{"formula": "Ca2LaTaO6", "sg": "C2/m", "xc": "HSE06 hybrid DFT", "computed Eg^dir [eV]": 5.171}
{"formula": "BaF4Mn", "sg": "Cmc2_1", "case": "chromium-on-manganese substitution, substitution level 1/4", "xc": "r2SCAN meta-GGA", "remark": "not the ground state", "total spin moment per cell [Bohr magnetons]": 19, "maximum local spin moment [Bohr magnetons]": 4.394}
{"formula": "Cl5Fr2STa", "sg": "I4mm", "case": "selenium-on-chlorine substitution (site 1 of 2), substitution level 1/20", "xc": "B3LYP", "remark": "doubtful", "computed max. energy gap near EF [eV]": 1.699}
{"formula": "chalcopyrite ZnGeP2", "sg": "I-42d", "xc": "rev-vdW-DF2+U", "computed max. energy gap near EF [eV]": 1.207, "computed electronic gap between occupied and empty levels [eV]": 1.207, "experiment": "band gap = 2.2 eV (chalcopyrite, 0 K, direct)"}
{"formula": "CuPd6Zn2", "sg": "Fmmm", "case": "(100) surface plane, 6.0-Å-thick slab", "xc": "HSE06 hybrid DFT", "computed bandgap energy [eV]": 0.00}
{"formula": "Mn2PtCu", "sg": "F222", "xc": "PBEsol+DMFT", "remark": "not the ground state", "maximum long-time d-shell magnetic moment in the paramagnetic phase [Bohr magnetons]": 3.777, "maximum equal-time d-shell moment [Bohr magnetons]": 3.893}
{"formula": "Al3Co2Ti", "sg": "P4/mmm", "xc": "DFT (PBEsol)", "remark": "without LO-TO splitting", "ω_max(Γ) [1/cm]": 399}
{"formula": "NiO6Sr2Ta", "sg": "I4/m", "xc": "DFT (PBEsol)", "density of states within about 0.4 eV of the Fermi energy [states/eV per atom]": 0.182, "spin polarization around the Fermi energy [%]": 79.11, "maximum local spin moment [Bohr magnetons]": 0.813}
{"formula": "Ni2PdSc", "sg": "P4/mmm", "case": "neutral nickel vacancy, 32-atom supercell, referenced to the pure elements", "xc": "DFT (PBEsol)", "formation energy E_f [eV]": 1.24}
{"formula": "FeN4", "sg": "P-1", "case": "(110) surface plane, 3.6-Å-thick slab", "xc": "HSEsol", "magnetic moment [μ_B/atom]": 0.40}
{"formula": "CaClInO2", "sg": "C2/m", "xc": "r2SCAN meta-GGA", "electron effective mass [m0]": 0.42}
{"formula": "S2Ta", "sg": "R-3m", "xc": "mBEEF", "density of states within about 0.4 eV of the Fermi energy [states/eV per atom]": 0.448}
{"formula": "AgBrCl", "sg": "P2_1/m", "case": "free-standing 2D crystal, 2 monolayers", "xc": "HSE12s+SOC", "computed bandgap energy [eV]": 0.00}
{"formula": "MgSe4TeZn4", "sg": "Imm2", "case": "(010) surface plane, 8.2-Å-thick slab", "xc": "HSE06 hybrid DFT", "average nearest-neighbor distance [angstrom]": 2.455, "film thickness t from the outermost nuclear positions [angstrom]": 6.767, "closest atom–atom distance [angstrom]": 2.406}
{"formula": "CuIrMg3", "sg": "Cmcm", "case": "(110) surface plane, 8.6-Å-thick slab", "xc": "r2SCAN+SOC", "remark": "doubtful", "density of states within about 0.2 eV of the Fermi energy [states/eV per atom]": 0.364}
{"formula": "HgIn4P4S", "sg": "R3m", "xc": "DFT (PBEsol)", "computed bandgap energy [eV]": 0.32}
{"formula": "C6NbZr5", "sg": "C2/m", "case": "silicon-on-carbon substitution (site 2 of 2), substitution level 1/18", "xc": "N12", "density of states within about 0.4 eV of the Fermi energy [states/eV per atom]": 0.233}
{"formula": "FeHf2Ir", "sg": "Fm-3m", "case": "cobalt-on-iron substitution, substitution level 1/8", "xc": "BEEF-vdW", "density of states within about 0.4 eV of the Fermi energy [states/eV per atom]": 0.544, "spin polarization around the Fermi energy [%]": 37.12, "total spin moment per cell [Bohr magnetons]": 8.361, "maximum local spin moment [Bohr magnetons]": 1.391}
{"formula": "Nb14SnZn", "sg": "P4/mmm", "case": "tantalum-on-niobium substitution (site 1 of 5), substitution level 1/28", "xc": "HSE06 hybrid DFT", "substitution energy [eV]": 0.09}
{"formula": "rutile VO2", "sg": "P42/mnm", "case": "La substituting for V, 1 in 8", "xc": "HSE06 hybrid DFT", "density of states within about 0.4 eV of the Fermi energy [states/eV per atom]": 0.000, "total spin moment per cell [Bohr magnetons]": 6, "maximum local spin moment [Bohr magnetons]": 1.631}
{"formula": "Br6Ge2Sr", "sg": "C2/m", "xc": "MS2", "remark": "doubtful: it includes the strain energy of another functional's geometry", "formation energy from the elements [eV atom⁻¹]": -1.14}
{"formula": "Cd2P4Sr3", "sg": "C2/m", "xc": "r2SCAN meta-GGA", "formation energy from the elements [eV atom⁻¹]": -0.96}
{"formula": "GeV7", "sg": "I4/mmm", "case": "(100) surface plane, 10.5-Å-thick slab", "xc": "r2SCAN+SOC", "E_vac − EF [eV]": 4.62}
{"formula": "In2LiMg4NaSe8", "sg": "Pm", "xc": "DFT (PBEsol)", "strong optical absorption onset E_onset at 10 μm⁻¹ [eV]": 2.630, "reflectivity at 589 nm [%]": 21.37, "refractive index at a wavelength of 589 nm": 2.703, "589 nm extinction coefficient": 0.195, "refractive index at a wavelength of 193 nm": 1.984, "193 nm extinction coefficient": 1.692}